First-principles data

[r2SCAN+rVV10] titanium film strained to the in-plane lattice constant of bare TiC(100) (remark: this method missed its lab check on wetting): wetting energy per atom for monolayer 1 (relative to unstrained bulk metal, negative if wetting is favorable) = 0.00 eV, energy cost per atom of growing monolayer 2 from strain-free bulk metal = -0.25 eV, energy cost per atom of growing monolayer 3 from strain-free bulk metal = 0.18 eV, first-monolayer wetting energy per unit area relative to the bulk metal (negative = wetting) = 0.00 J m⁻², cohesive energy per atom of the first monolayer on the substrate, including film–substrate bonding, vs. free atoms (positive = bound) = 4.87 eV
[HSE06] zinc-blende silicon carbide, nearest-neighbor B(Si)–B(Si) pair, most stable geometry for each charge state (remark: not checked against measurements): CTL (0/-1) referenced to the valence band edge, cell volume changed hydrostatically by -1.5% = 1.031 eV, CTL (0/-1) referenced to the valence band edge, cell volume changed hydrostatically by +1.5% = 1.050 eV, (0/-1) transition level above the valence band maximum under +2% biaxial (001) in-plane strain, for the lowest-energy orientation = 0.934 eV, (0/-1) charge transition level above the VBM at -1% strain under uniaxial stress along [110], most favorable defect orientation = 0.977 eV, (0/-1) charge transition level above the VBM at +1% strain under uniaxial stress along [110], most favorable defect orientation = 1.040 eV
[r²SCAN] amorphous indium gallium zinc oxide with an atomic ratio of In:Ga:Zn = 4:2:3, O atom (bonded to 4 In; 3.42 Å from the defect) at interstitial H (charge -1; as a hydroxyl; nearest metals In at 2.6 Å, In at 2.7 Å, In at 3.0 Å, Zn at 3.0 Å and In at 3.2 Å) (remark: such values missed their lab check; a learned potential made the glass; metals trap two of the electrons, and in HSE06 such forms are almost never as stable as charge +1): ¹⁷O quadrupole coupling C_Q (eQV_zz/h) = 2.29 MHz, asymmetry η_Q of the quadrupole coupling tensor = 0.51
[transition-state theory on ωB97M-V//PBE0-D3(BJ) with Lindemann falloff] gas-phase reaction Al(C2H5)2(dmap) → Al(CH3N(CH3)CHCH(CH3)O)(C2H5) + C2H6, dmap: 1-dimethylamino-2-propoxide (remark: this method missed its lab check on main-group rates): base-10 logarithm of the reaction rate constant in s⁻¹ at 300 °C in N₂ at 100 Pa = -9.9
[PBE0-D3(BJ) on r2SCAN+rVV10 geometries] amorphous phosphosilicate with a 1:8 phosphorus-to-silicon atom ratio (represented by Si₃₂P₄O₇₄), reaction P-O + H2O → P-OH + H-O of one molecule with one P-O bond, single representative site, bond length 1.57 Å, bond angle 132° at the leaving O, nearest neighbors 4 O for the attacked P and 1 P and 1 Si for the leaving O (remark: the glass is a bond-switching model; the highest of 2 saddles; the H passes by way of another atom; a higher saddle may lie on the way): calculated E_g(Γ) at the transition state = 7.09 eV
[transition-state theory on r2SCAN+rVV10 (no better than guessing on published processes)] clean Pt(111) surface versus an a-SiO₂ surface with 4.1 OH groups per nm², initial uptake of tricarbonyl(trimethylenemethane)ruthenium after the inhibitor (dimethylamino)trimethylsilane (100 Pa; a full layer wherever it stays), precursor pressure of 10 Pa (remark: this method missed its lab check on sticking probabilities; first steps on ideal surfaces, not a film's selectivity; one patch of a glass that a learned potential made; the limits are for a further step that takes 1 s or no time; the reference surface relaxed to a lower form; the slab has a lower form; this approach missed its lab check on selectivity; uptake on Pt(111) is rough; uptake on SiO2 is rough): lower bound on the orders of magnitude by which uptake is faster on Pt(111) than on SiO₂ at 150 °C = 23.4, lower bound on the orders of magnitude by which uptake is faster on Pt(111) than on SiO₂ at 250 °C = 18.9, log10(uptake rate on Pt(111) / uptake rate on SiO₂) at 150 °C, upper limit = 27.0, log10(uptake rate on Pt(111) / uptake rate on SiO₂) at 250 °C, upper limit = 23.8
[r2SCAN on PBEsol geometries] amorphous phase of VSi₂, generated by melt quenching (remark: not fully relaxed; a learned potential made the glass): approximate relative weight of V states in the projected DOS at E_F = 87 %, approximate relative weight of Si states in the projected DOS at E_F = 13 %
[r2SCAN+rVV10//rev-vdW-DF2] SiH₂OCH(CH₂N(CH₃)₂)(CH₃) adsorbed on Si-terminated NiSi₂(111) (remark: the same calculation in rev-vdW-DF2 missed its lab check): formation energy referenced to gas-phase CH₄, NH₃, H₂O, SiH₄ and H₂ = 2.68 eV
[ωB97M-V/SMD//B3LYP-D4] the third intermediate in the aqueous cleavage of the B-N bond of B(OH)2-NHB(NH2)2 (a cluster model of boron nitride) by F⁻, 3 further explicit waters, etchant at 1 mol/L, associative path; at this point: adduct: Wiberg bond index (WBI) for the B-N bond to the departing group = 0.52, IAO charge on the central B atom = 0.89 e, IAO partial charge of the leaving nitrogen atom = -0.73 e, Wiberg bond order of the new B–F bond = 0.66
[r2SCAN+rVV10] a-SiO₂ with an OH site density of 4.1 sites/nm², MoO2Cl2 adsorbed on a full inhibitor layer of 2,2,6,6-tetramethyl-3,5-heptanedione (enol) (bound by Hthd + OH* → C11H19O2* + H2O; 1.4 per nm²), less one molecule per cell,, 1.45 nm² surface unit cell (remark: not checked against measurements; one patch of a glass that a learned potential made; the slab has a lower form): molecular adsorption energy (negative if bound) = -0.97 eV
[rev-vdW-DF2] dissociation of adsorbed Co(CH₂CHCH₂) into adsorbed Co(CH₂CHCH) and H on Co(0001) (remark: this method missed its lab check): forward activation barrier from the adsorbed reactant = 0.60 eV
[r²SCAN] La-doped wurtzite GaN with La on 8.33% of cation sites, (0001) thin film, in-plane biaxial strain +2%, one Ga₄₄La₄N₄₈ quasirandom supercell, homogeneous ferroelectric switching along the path through the planar h-BN-like configuration (remark: the same calculation in r2SCAN+rVV10 missed its lab check; real films switch at far lower fields): intrinsic coercive field from the maximum slope of the switching path, forward = 35.7 MV/cm, intrinsic coercive field for backward switching, from the steepest slope of the energy path = 35.6 MV/cm
[r2SCAN+rVV10//rev-vdW-DF2] CH₃CH₂OH* dissociation to CH₃CH₂O* + H* on F/Mo(110) with 10.7 F atoms/nm², 1.12 nm² surface supercell (remark: the same calculation in rev-vdW-DF2 missed its lab check on clean surfaces' barriers; the layer has a lower arrangement that the search missed; the barrier may be too high, as the path starts above the reactants' lowest state; any barrier to entering the layer is left out): transition-state energy referenced to the vapor-phase reactant = -0.55 eV
[LAK on r2SCAN geometries] amorphous Ga-Zn oxide (Ga:Zn = 1:1), Zn atom (neighbours O at 1.92, 1.96, 1.98 and 2.01 Å; nearest metal Zn at 2.92 Å; 4.99 Å from the defect) at an O vacancy (charge +1; the missing O was bonded to 2 Ga and 1 Zn; nearest metals Ga at 1.9 Å, Ga at 1.9 Å, Ga at 3.5 Å, Ga at 3.6 Å and Zn at 3.6 Å) (remark: a learned potential made the glass; the structure isn't a minimum in HSE06; this form is never the stable one in HSE06): s contribution to the local spin moment in the PAW sphere = 0.002 electrons, n_p↑ − n_p↓ within the atomic PAW sphere = 0.004 electrons, d spin density integrated over the atom's PAW sphere = 0.004 electrons
[r2SCAN with semicore states] a-InZnO (In:Zn = 5:1), O atom (bonded to 4 In at 2.10 to 2.38 Å), quenched structure 1, no defects (remark: such values missed their lab check; a learned potential made the glass): ¹⁷O quadrupole coupling C_Q (eQV_zz/h) = 2.10 MHz
[CCSD(T)//ωB97X-D3(BJ)] gas-phase dissociation TeH(tBu) → Te(tBu) + H (remark: not checked against measurements): bond dissociation energy at 0 K = 2.73 eV
[r2SCAN+rVV10] pristine W(110), surface W atom (bonded to 10 W, and to C of the adsorbate; level with the adsorbate-free surface's top heavy atom) beside reacted SiMe3(NHSiMe3) (split into C5H16NSi2 (on W) and CH3 (on W)), areal coverage of 0.88 per square nanometer (remark: other products may be lower): d_min(W–W) = 2.68 Å, W-W bond length (max) = 3.17 Å, surface–adsorbate W–C bond length = 2.26 Å
[CCSD(T)//PBE0-D3(BJ)] the gas-phase reaction MnCp2 + H2O → MnCp(OH) + CpH (remark: not checked against measurements; a ground state's spin is unsure): 298 K reaction enthalpy = 37.4 kJ/mol
[rev-vdW-DF2] pristine Ag(111), ordered monolayer of the phosphonic acid C18H39O3P (R-PO(OH)2 → RPO3H* + ½ H2, R = octadecyl) (remark: not checked against measurements; a small difference, which magnifies errors): differential reaction energy per molecule from 3.47 to 3.97 molecules/nm² (negative = favorable) = -2.6 eV, differential reaction energy per molecule from 3.97 to 4.63 molecules/nm² (negative = favorable) = -2.3 eV
[r²SCAN] In₂O₃ in the amorphous phase, O atom (bonded to 4 In at 2.11 to 2.30 Å) (the lower in coupling of 2 such), quenched structure 3, no defects (remark: such values missed their lab check; a learned potential made the glass): ¹⁷O quadrupole coupling C_Q (eQV_zz/h) = 2.19 MHz, asymmetry η_Q of the quadrupole coupling tensor = 0.51
[ωB97M-V/C-PCM//B3LYP-D4] Si-N cleavage by F⁻(aq) + NH₄⁺(aq) in Si(NHSiH₃)₂(OH)-NHSiH₃ (SiN cluster model), with 3 extra water molecules treated explicitly, 1 mol L⁻¹ preassembled etchant, via an associative pathway (remark: this method missed its lab check; a lower path may exist; ωB97M-V's Si-N barriers are far below those from measured etch rates): Gibbs free energy of activation ΔG‡ at 25 °C for the greatest climb from the reactants or any previously reached minimum = 90.0 kJ/mol, log10 of the Eyring rate constant per bond (s⁻¹) at 25 °C and 1 M preassociated etchant = -3.0
[r2SCAN+rVV10 with HSE06 band edges + a polaron self-interaction correction] cristobalite-like germanium diselenide (I4̄2d), Ga(Ge) center, dopant-favourable growth limit, (Δμ_Ga, Δμ_Ge) = (-1.74, -0.9) eV with respect to the elements (remark: not checked against measurements): formation energy (charge 0, Fermi level at VBM) = 0.85 eV
[r2SCAN with a full core hole] low-density amorphous InGaZnO₄ (5.53 g/cm³), O atom (neighbours Ga at 1.86 Å (which has 4 O), Ga at 1.88 Å (4 O), In at 2.13 Å (5 O)), no defects, quench #4, broadening = 1 eV, energy calibrated to expt. ZnO peak (remark: such values missed their lab check; a learned potential made the glass): E_onset (O K-edge, σ = 0.25 Mb) = 532.75 eV, intensity-weighted mean energy of the O K-edge absorption (528–548 eV) = 538.31 eV, 1st peak energy in O K-XANES (of 2 peaks) = 534.4 eV, hν at the 2nd of 2 O K-edge absorption maxima = 535.7 eV
[rev-vdW-DF2//r2SCAN+rVV10] clean Si₀.₅Ge₀.₅(001)-(2×1) strained to Si (−2.0%), reaction BH3(g) → BH2* + H* (dissociative adsorption; BH2 goes to the Si atom and H to the Ge atom) at the two atoms of one dimer (bare Si and bare Ge), surface cell area 2.36 nm² (remark: r2SCAN+rVV10 missed its lab check on barriers; one random arrangement of the alloy): barrier height referenced to the adsorbed state = 0.11 eV, E_TS relative to separated reactants = -1.44 eV, reverse barrier = 0.08 eV
[PBEsol] Ruddlesden-Popper Ba4Zr3O10, stress-free, space group Cmce, the ideal Ruddlesden-Popper cell's axes a ≤ b (remark: the same calculation in r2SCAN+rVV10 missed its lab check; its symmetry isn't settled): frequency of the soft mode polarized along a = 96 1/cm, b-axis soft-mode frequency = 96 1/cm, ω_soft (E ∥ c) = 126 1/cm, fractional soft-mode contribution to ε_ion along a = 0.37, Δε_soft/ε_ion along b = 0.37, soft-mode fraction of the ionic dielectric constant along c = 0.46
[PBEsol] ZrO₂:Ca (Pca2₁, 3.12% cation-site substitution, 1.56% of O sites vacant for charge balance), (111) thin film, in-plane biaxial strain +1%, one Zr₃₁CaO₆₃ quasirandom supercell, homogeneous ferroelectric switching with the path passing through the tetragonal polymorph (remark: the same calculation in r2SCAN+rVV10 missed its lab check; real films switch at far lower fields): intrinsic coercive field from the maximum slope of the switching path, forward = 7.4 MV/cm, intrinsic coercive field for backward switching, from the steepest slope of the energy path = 5.2 MV/cm
[PBEsol on r2SCAN+rVV10 geometries] rock-salt MgO with 4 Sr for Mg in 16 formula units, one quasi-random cell, stress-free, space group P1, pseudocubic axes a ≤ b ≤ c (remark: this method missed its lab check): a-axis high-frequency permittivity ε_∞ = 3.57, b-axis optical permittivity = 3.57, cc component of the high-frequency dielectric tensor ε_∞ = 3.63
[rev-vdW-DF2] step NH₂* + O* → NH* + OH* on Al₃Ti(110) with Al termination (remark: this method missed its lab check): barrier height from the separately adsorbed reactants = 0.83 eV
[ωB97M-V//ωB97X-D3(BJ)] dissociation of IrOCl₂ into IrOCl and Cl in the gas phase (remark: not checked against measurements): bond dissociation energy at 0 K = 2.98 eV
[r2SCAN+rVV10] a free-standing (-111) film of 5 cation layers cut from monoclinic (P21/c) HfO2, with 3 NH3 taken up on each face per 44 Å² cell (remark: not checked against measurements): interlayer spacing between cation layers 1 and 2 (numbered from the surface, averaged over both faces) = 3.141 Å, interlayer spacing between cation layers 2 and 3 (numbered from the surface, averaged over both faces) = 3.143 Å
[RPBE//rev-vdW-DF2] the reaction Rh(acac)(cod)* + O* → Rh(cod)* + CH3C(O)2CHC(CH3)O* on Rh(211), acac: acetylacetonate, cod: 1,5-cyclooctadiene (remark: a lower path, on which other bonds change too, may exist; only an estimate, as no saddle converged): barrier height from the separately adsorbed reactants = 2.06 eV
[PBEsol] Cu (Fm-3m), randomly placed interstitial N atoms, 2.9 per 100 lattice sites: minimum interatomic distance r_min for N-N pairs = 2.74 Å, closest N···Cu contact = 1.84 Å, minimum interatomic distance r_min for Cu-Cu pairs = 2.43 Å